DFT results

- CsBiP2S6 [Pc]: HSE calculated bandgap energy 2.4 eV
- NaLi(HSO4)2 [P1]: DD-r2SCANH calculated bandgap energy 10.6 eV
- Rb2NaAu3Bi2 [P21/m]: HSE calculated bandgap energy 1.0 eV
- LiTlS2 [I-42d]: r2SCANh calculated bandgap energy 2.2 eV
- SrThF6 [C2/m]: HSE calculated bandgap energy 8.9 eV
- CdIn2Se4 [P-42m]: HSE calculated bandgap energy 1.8 eV; vs measured: band gap 1.61 eV (α, 83 K, indirect, photoconductivity)
- RbAlC [C2/m]: HSE calculated bandgap energy 1.3 eV
- KReCl6 [P42/m]: r²SCAN calculated bandgap energy 0.0 eV
- stannite Cu2ZnGeS4 [I-42m]: r2SCAN+rVV10 calculated bandgap energy 0.8 eV; vs measured: band gap 2.25 eV (stannite, 300 K, direct)
- NaTlCl2 [Cmcm]: r2SCAN+rVV10 calculated bandgap energy 2.8 eV
- CaMgCdAs2 [P3m1]: an optimally tuned hybrid with spin-orbit coupling calculated bandgap energy 1.5 eV
- NpAu2Ge2 [I4/mmm]: r²SCAN calculated bandgap energy 0.0 eV
- orthorhombic SrNbO3: r²SCAN calculated bandgap energy 0.0 eV
- CsAg3Te2 [P-3m1]: HSEsol calculated bandgap energy 2.5 eV
- YCoGa2 [Cmmm]: r²SCAN calculated bandgap energy 0.0 eV
- CuAc2O4 [I4/mmm]: r2SCAN+rVV10 calculated bandgap energy 0.8 eV